Computed values

| compound | space group | method | result |
|---|---|---|---|
| Y4Ni3Al | Pmm2 | r2SCAN | nearest neighbours (Ni–Al) 2.55 Å; nearest neighbours (Ni–Ni) 2.55 Å; nearest neighbours (Y–Ni) 2.79 Å |
| Ca3Zn4Ga2 | C2/m | r2SCAN | nearest neighbours (Zn–Ga) 2.56 Å; nearest neighbours (Ca–Zn) 3.12 Å |
| Sc2BiO | P4/nmm | r2SCAN | nearest neighbours (Sc–O) 2.17 Å; nearest neighbours (Sc–Bi) 2.99 Å |
| KAuS5 | Ibam | r2SCAN | nearest neighbours (S–S) 2.07 Å; nearest neighbours (Au–S) 2.31 Å; nearest neighbours (K–S) 3.26 Å |
| NiPd5Te | P4/mmm | r2SCAN | nearest neighbours (Pd–Te) 2.68 Å; nearest neighbours (Ni–Pd) 2.73 Å; nearest neighbours (Pd–Pd) 2.73 Å |
| HfTiMn2 | Fm-3m | r2SCAN | nearest neighbours (Hf–Mn) 2.77 Å; nearest neighbours (Ti–Mn) 2.77 Å |
| Au8Ga2Si | C2/m | r2SCAN | nearest neighbours (Au–Si) 2.50 Å; nearest neighbours (Au–Ga) 2.57 Å; nearest neighbours (Au–Au) 2.78 Å |
| Zr4TiCu | P4/mmm | r2SCAN | nearest neighbours (Zr–Cu) 2.85 Å; nearest neighbours (Zr–Ti) 3.04 Å |
| KNiRuCl6 | P312 | r2SCAN+U+rVV10 | nearest neighbours (Ru–Cl) 2.37 Å; nearest neighbours (Ni–Cl) 2.40 Å; nearest neighbours (K–Cl) 3.07 Å |
| Na5FeF8 | Cmmm | r2SCAN+U | nearest neighbours (Fe–F) 1.93 Å; nearest neighbours (Na–F) 2.18 Å |
| NbNiRuIr | Pmmm | r2SCAN | nearest neighbours (Nb–Ru) 2.66 Å; nearest neighbours (Ni–Ir) 2.66 Å |
| Ba3LaNb2O9 | P-3m1 | r2SCAN | nearest neighbours (Nb–O) 1.96 Å; nearest neighbours (La–O) 2.36 Å; nearest neighbours (Ba–O) 2.89 Å |
| K6RaBr8 | Fm-3m | r2SCAN+rVV10 | nearest neighbours (Ra–Br) 3.26 Å; nearest neighbours (K–Br) 3.30 Å |
| TiFeZn4 | F-43m | r2SCAN | nearest neighbours (Zn–Zn) 2.45 Å; nearest neighbours (Fe–Zn) 2.88 Å; nearest neighbours (Ti–Zn) 2.88 Å |
| Sc5RhPt4 | P4/mmm | r2SCAN | nearest neighbours (Sc–Rh) 2.81 Å; nearest neighbours (Sc–Pt) 2.83 Å |
| MgZrPt2 | Fm-3m | r2SCAN | nearest neighbours (Mg–Pt) 2.82 Å; nearest neighbours (Zr–Pt) 2.82 Å |